Calculated properties

Calculations on acetone adsorbed on bare W(110) (coverage 0.88 per nm², intact) with r2SCAN+rVV10 yield a shortest bond from adsorbate O to surface W of 2.12 angstrom, a shortest bond from adsorbate H to surface W of 2.19 angstrom, a shortest bond from adsorbate C to surface W of 2.17 angstrom, a largest Δd(C-O) on adsorption of 0.293 angstrom and a largest Δd(C-H) on adsorption of 0.029 angstrom.